Simulation summary

## monoclinic TaNbO5 in P2/m, No. 10, +2.4% biaxial strain parallel to (001), zero out-of-plane strain
r2SCAN results
remark: doubtful
conduction-band effective mass: 1.37 m_e

## ZnCl2 in R-3m, on the lattice of MnCl2
rev-vdW-DF2 results
conduction-band effective mass: 0.37 m_e

## wurtzite AlN in P63mc, +2% uniaxial strain along [0001], other dimensions held
GLLB-SC results
conduction-band effective mass: 0.31 m_e

## tetragonal GeSc2Se2Te2 in I-4m2, No. 119, -3.6% biaxial strain parallel to (001), zero out-of-plane strain
TASK results
conduction-band effective mass: 0.43 m_e

## AgAlTe2 in I-42d, +2.25% biaxial strain in the (001) plane, other dimensions held
SCAN results
conduction-band effective mass: 0.11 m_e

## monoclinic InAl2N3 in Cm, No. 8, (100)-plane biaxial strain: +1.6%
PBE results
conduction-band effective mass: 0.21 m_e

## cubic CsAu in Pm-3m, No. 221
r2SCAN results
conduction-band effective mass: 0.22 m_e

## orthorhombic Cd3SeTe2 in Imm2, No. 44, strained +2.4% in shear between [010] and [100]
LDA results
conduction-band effective mass: 0.05 m_e

## Sc5Al3N8 in R-3m, at 12 GPa
r2SCAN+rVV10 results
conduction-band effective mass: 0.33 m_e

## ferroelectric LiTaO3, +2.4% biaxial strain parallel to (0001), zero out-of-plane strain
GLLB-SC results
conduction-band effective mass: 1.25 m_e

## rhombohedral NiZnTi2O6 in R3, No. 146, -1% [1-100] uniaxial strain
PBEsol results
remark: doubtful
conduction-band effective mass: 2.66 m_e

## rhombohedral In2Ga5P7 in R3m, No. 160
PBEsol results
conduction-band effective mass: 0.10 m_e

## WO2Cl2 in Pmc21, -3% uniaxial strain along [100]
PBEsol results
remark: doubtful
conduction-band effective mass: 0.67 m_e

## orthorhombic Pb4Ti2Sb2O13 in Imm2, No. 44, +1.5% biaxial strain parallel to (100), zero out-of-plane strain
PBE results
conduction-band effective mass: 0.32 m_e

## pyrophanite (MnTiO3), +2% strain along the [0001] axis, no transverse cell relaxation
PBEsol results
remark: doubtful
conduction-band effective mass: 2.31 m_e

## orthorhombic ordered Mg0.5Zn0.5O in Pmmn, No. 59, +3.6% strain along the [001] axis, no transverse cell relaxation
PBE results
conduction-band effective mass: 0.24 m_e

## rhombohedral ZnI2 in R-3m, No. 166
rev-vdW-DF2 results
conduction-band effective mass: 0.37 m_e